Computed values

Compound	Space group	Theory	Remark	E_mix (ref. TiRh3 and TiZn3, both Pm-3m) [meV atom⁻¹]
Ti2Zn3Rh3	Fmmm	PET-OMAD-S (machine-learned potential)	doubtful: the cell and its end members may not have kept one structure	-109.1